{"formula": "HfZrAg", "sg": "P4/nmm", "xc": "LDA", "DOS within ~0.2 eV of EF [states/eV per atom]": 0.962}
{"formula": "phenacite-type Ge3N4", "case": "point defect Rh_Ge, 1 in every 18 substituted", "xc": "rSCAN", "cell spin magnetic moment [Bohr magnetons]": 1, "maximum local spin moment [Bohr magnetons]": 0.561}
{"formula": "Cd4Se3Te", "sg": "R3m", "xc": "PET-OMat-S (machine-learned potential)", "average volume per atom [A^3/atom]": 31}
{"formula": "La3Ga3Ge", "sg": "Imm2", "case": "(010) surface, 11.1 Å film", "xc": "r2SCAN", "work function Φ [eV]": 3.5}
{"formula": "W2S3Te", "sg": "P2/m", "xc": "rev-vdW-DF2", "wavenumber of the lowest-lying optical phonon at the Brillouin zone centre (negative if imaginary) [cm⁻¹]": 19.57}
{"formula": "monoclinic FeB2O4", "sg": "C2/c", "xc": "PBEsol+DMFT", "remark": "not the ground state", "largest local d moment surviving at long times in the paramagnet [Bohr magnetons]": 3.875, "max. d-shell μ_inst [Bohr magnetons]": 3.891}
{"formula": "hexagonal Ti5P3", "sg": "P6_3/mcm", "case": "point defect H_i^{0}, supercell size: 32 atoms", "xc": "HSE06", "DOS within ~0.4 eV of EF [states/eV per atom]": 0.609}
{"formula": "tetragonal EuFe2P2", "sg": "I4/mmm", "case": "(101)-oriented surface, slab thickness = 7.1 Å", "xc": "PBEsol", "work function Φ [eV]": 4.7}
{"formula": "D03 Fe3Si", "case": "point defect Mn_Si, 1 in every 8 substituted", "xc": "PBEsol+DMFT", "largest local d moment surviving at long times in the paramagnet [Bohr magnetons]": 2.510, "max. d-shell μ_inst [Bohr magnetons]": 2.953}
{"formula": "tetragonal Sc2AlSi2", "sg": "P4/mbm", "case": "(100)-oriented surface, slab thickness = 16.4 Å", "xc": "r²SCAN+rVV10", "work function Φ [eV]": 3.6}
{"formula": "orthorhombic Ba2LaAcO4I2", "sg": "Amm2", "xc": "r2SCAN", "G_VRH [GPa]": 18.30, "polycrystalline Young's modulus (Hill) [GPa]": 46.96, "E_mix (ref. BaAcO2I and BaLaO2I, both I4mm) [meV per atom]": -0.938, "VRH Poisson's ratio": 0.283, "polycrystalline longitudinal sound velocity [km s⁻¹]": 3.188, "shear sound speed (polycrystalline) [km s⁻¹]": 1.754}
{"formula": "FeRu3CoNi2", "sg": "Amm2", "xc": "PET-OMat-S (machine-learned potential)", "elastic-constant Debye temperature TD [K]": 480.4}
{"formula": "trigonal Au3In3BiSb2", "sg": "P3m1", "case": "(11-20)-oriented surface, slab thickness = 4.6 Å", "xc": "PBEsol", "work function Φ [eV]": 4.3}
{"formula": "monoclinic MgGa5", "sg": "C2/m", "case": "(010)-oriented surface, slab thickness = 8.0 Å", "xc": "MACE-MPA-0 (machine-learned potential)", "surface energy [J/m^2]": 0.6}
{"formula": "hexagonal TaTi5", "sg": "P6/mmm", "xc": "EAM (force field)", "elastic-constant Debye temperature TD [K]": 286.6}
{"formula": "tetragonal Li3SbS4", "sg": "I-42m", "case": "point defect W_Sb, 1 in every 8 substituted", "xc": "r²SCAN+rVV10", "calculated largest energy gap near the Fermi level [eV]": 2.096, "calculated occupied-unoccupied gap [eV]": 0.401}
{"formula": "orthorhombic Mn6FeCo5", "sg": "Immm", "case": "(001)-oriented surface, slab thickness = 5.9 Å", "xc": "HISS", "calculated energy gap [eV]": 0.0}
{"formula": "LiFeSn2O6", "sg": "C2/c", "xc": "PET-OMat-S (machine-learned potential)", "remark": "not the ground state", "average volume per atom [A^3/atom]": 13}
{"formula": "hexagonal ZrCu2Sn", "sg": "P6_3/mmc", "case": "(10-10)-oriented surface, slab thickness = 7.4 Å", "xc": "r2SCAN", "work function Φ [eV]": 3.5}
{"formula": "rhombohedral MgHfAs2", "sg": "R-3m", "xc": "HSE06", "DOS within ~0.2 eV of EF [states/eV per atom]": 0.115}
{"formula": "trigonal Sc2CuGa3", "sg": "P3m1", "case": "(11-20)-oriented surface, slab thickness = 10.5 Å", "xc": "PBEsol", "work function Φ [eV]": 4.3}
{"formula": "rhombohedral CoNi3Cu4", "sg": "R3m", "case": "(11-20)-oriented surface, slab thickness = 4.9 Å", "xc": "PBEsol", "DOS within ~0.2 eV of EF [states/eV per atom]": 1.200, "spin polarization near the Fermi level [%]": -65.92, "maximum local spin moment [Bohr magnetons]": 1.837}
{"formula": "CaPd2O4", "sg": "I41/a", "case": "neutral Ca vacancy, 28-atom cell", "xc": "SOGGA", "DOS within ~0.4 eV of EF [states/eV per atom]": 0.781}
{"formula": "trigonal Hf2ZrNb2S10", "sg": "P3m1", "xc": "LDA", "DOS within ~0.4 eV of EF [states/eV per atom]": 0.327}